Simulation summary

## monoclinic Ga<sub>2</sub>O<sub>3</sub>, complex formed by the oxygen vacancy and hydrogen at an interstitial site, 4-fold Ga-coordinated O site, mean distance 2.01 Å, total magnetic moment 0 μB for q = +3 and 1 μB for q = +2, metastable configuration for q = +2
r2SCAN + one-dimensional multiphonon theory with HSE06 coupling results
remark: one charge is never the lowest (negative U); the pair isn't bound at some charges; from an extrapolated curve; near or past the s-wave limit, so it only shows fast capture; such values missed their lab check badly, and real capture can be far faster
electron capture cross section by direct multiphonon emission at 300 K for the defect in charge state +3: 5.6e-12 cm²

## 4H-SiC, palladium on the silicon site, Si(h) site, total magnetization 3 μ_B (q = -1) and 2 μ_B (q = -2)
HISS + one-dimensional multiphonon theory with HSE06 coupling results
remark: from an extrapolated curve; such values missed their lab check badly, and real capture can be far faster
electron capture cross section by direct multiphonon emission at 300 K for the defect in charge state -1: 1.4e-18 cm²

## diamond cubic Si (Fd-3m), Au on Si's site next to C on Si's site, net spin 1 μB at charge 0 and 2 μB at charge -1
r2SCAN + one-dimensional multiphonon theory with HSE06 coupling results
remark: the spin is unsure; other routes probably dominate; such values missed their lab check badly, and real capture can be far faster
electron capture cross section by direct multiphonon emission at 300 K for the defect in charge state 0: 7.2e-20 cm²

## β-Si<sub>3</sub>N<sub>4</sub> (#176), complex formed by carbon on the silicon site and hydrogen at an interstitial site, N↑ − N↓ equivalent to 0 μB at q = -1 and 1 μB at q = -2
r2SCAN + one-dimensional multiphonon theory with HSE06 coupling results
remark: it has rearranged away from the named sites; one charge is never the lowest (negative U); one vibration describes it poorly; other routes probably dominate; such values missed their lab check badly, and real capture can be far faster
hole capture cross section by direct multiphonon emission at 300 K for the defect in charge state -2: 1.5e-24 cm²

## GaN, gallium–nitrogen divacancy, N↑ − N↓ equivalent to 1 μB at q = +1 and 0 μB at q = 0
HISS + one-dimensional multiphonon theory with HSE06 coupling results
remark: from an extrapolated curve; depends on where the coupling is taken; such values missed their lab check badly, and real capture can be far faster
hole capture cross section by direct multiphonon emission at 300 K for the defect in charge state 0: 8.4e-18 cm²

## GaAs, gallium vacancy, N↑ − N↓ equivalent to 2 μB at q = -1 and 1 μB at q = -2
HSE06 + one-dimensional multiphonon theory results
remark: from an extrapolated curve; other routes probably dominate; such values missed their lab check badly, and real capture can be far faster
hole capture cross section by direct multiphonon emission at 300 K for the defect in charge state -2: 9.2e-17 cm²
hole capture cross section by direct multiphonon emission at 150 K for the defect in charge state -2: 1.9e-18 cm²
hole capture cross section by direct multiphonon emission at 450 K for the defect in charge state -2: 8.3e-16 cm²
nonradiative hole capture coefficient at 300 K, direct multiphonon emission, for a centre initially in charge state -2: 1.4e-09 cm³/s
activation energy of the hole capture cross section near 300 K for charge state -2: 0.15 eV

## monoclinic InGaZnO<sub>4</sub> (#10), rhodium on the gallium site, ordered cations, spin moment of 2 μB in the 0 charge state and 1 μB in the -1 charge state
HSE06 + one-dimensional multiphonon theory results
remark: from an extrapolated curve; other routes probably dominate; such values missed their lab check badly, and real capture can be far faster
hole capture cross section by direct multiphonon emission at 300 K for the defect in charge state -1: 7.9e-24 cm²
hole capture cross section by direct multiphonon emission at 450 K for the defect in charge state -1: 4.3e-22 cm²
nonradiative hole capture coefficient at 300 K, direct multiphonon emission, for a centre initially in charge state -1: 6.4e-17 cm³/s
activation energy of the hole capture cross section near 300 K for charge state -1: 0.23 eV

## A-type La<sub>2</sub>O<sub>3</sub>, lanthanum vacancy, total spin moment of 1 μB in the 0 charge state and 0 μB in the -1 charge state, with a metastable structure in the 0 charge state
DD-r2SCAN + one-dimensional multiphonon theory with HSE06 coupling results
remark: the same atoms are lower as another defect; the host also self-traps holes; from an extrapolated curve; other routes probably dominate; near or past the s-wave limit, so it only shows fast capture; such values missed their lab check badly, and real capture can be far faster
hole capture cross section by direct multiphonon emission at 300 K for the defect in charge state -1: 2.7e-14 cm²